Calculations on the (010) La₅Mo₂O₁₂ surface (space group P1, no. 1) (3 O (out of 4 O) termination above 2 La, from the bulk band edges) with HSE06 yield an ionization potential of 3.9 eV.
Calculations on the (011̄2) LaY₂ScSe₆ surface (space group R3, no. 146) (Se termination above Se and Y, from the bulk band edges) with HSE06 yield an ionization potential of 5.9 eV.
Calculations on the (010) monoclinic Sr₂ScSbO₆ surface (2 O termination above Sr₂ScSbO₂, from the bulk band edges) with r2SCAN yield an ionization potential of 6.8 eV.
Calculations on the (010) surface of Ca7NbSi2N9 (space group P21/m) (ending in half a plane of Ca over Ca, half a plane of Ca and 2 N, from the bulk band edges) with HSE06 (remark: The ionisation energy lies outside the usual range, so it may be wrong) yield an ionization potential of 1.8 eV.
With r²SCAN+rVV10, we obtain for the (101) surface of Ba(OH)I (space group Pnma) (ending in I over H, from the bulk band edges) an ionization potential of 6.2 eV.
Calculations on the (110) CsP₇ surface (space group Pbcm, no. 57) (P termination above 3 P (out of 7 P), a half-occupied layer of P, 2 P, 2 P, a half-occupied layer of P, 4 P (out of 7 P) and 2 Cs, from the bulk band edges) with r²SCAN+rVV10 yield an ionization potential of 5.8 eV.
Calculations on the (010) surface of YRuO3 (space group Pnma) (ending in O over Ru, from the bulk band edges) with r2SCAN yield an ionization potential of 5.2 eV.
Calculations on the (101) surface of Cu2GaAlTe4 (space group I-4) (ending in Cu over Te, Cu, Te and Ga, from the bulk band edges) with HSE06 yield an ionization potential of 5.2 eV.